First-principles data

1. TaZnO3F (space group No. 2), Al substituting for Zn (AlZn): r2SCAN with HSE06 band edges (remark: further charges may be stable) zero phonon line (hole capture at charge 0) 4.83 eV, relaxation energy (hole capture at charge 0) 0.89 eV, mean phonon energy (hole capture at charge 0) 88 meV, classical barrier to nonradiative capture (hole capture at charge 0) 4.37 eV, emission peak if radiative (hole capture at charge 0) 3.94 eV, emission width at 300 K (hole capture at charge 0) 0.68 eV
2. hexagonal yttrium hydroxide, F substituting for O (FO), at the allowed chemical potentials that minimize its formation energy: r2SCAN with HSE06 band edges formation energy with Fermi level in mid gap 0.78 eV